Cu2HfGa (space group Fm-3m) / r2SCAN / modulus of rigidity (G): 44 GPa / Young's modulus E: 121 GPa
Mn5H2F8 (space group Pmn21) / r2SCAN+U / incompressibility: 81 GPa
BeCrCl4 (space group P42/mcm) / r2SCAN+rVV10 / mean atomic volume: 25.2 A^3/atom
Li2UF7 (space group R3m) / r2SCAN / D_calc: 3.22 g/cm^3 / energy relative to the most stable decomposition products: 97 meV atom⁻¹ / cohesion energy: 4.96 eV/atom
Sr2CaCr2O5 (space group Immm) / r2SCAN / mean atomic volume: 13.7 A^3/atom
Rh3Ga (space group I4/mmm) / PBE / formation energy per atom: -0.32 eV/atom
AlRuO4 (space group C2/m) / r2SCAN / D_calc: 5.47 g/cm^3 / energy relative to the most stable decomposition products: 27 meV atom⁻¹ / cohesion energy: 5.51 eV/atom
CsPd2Br5 (space group C2/c) / HSE06 / theoretical minimum direct band gap: 1.78 eV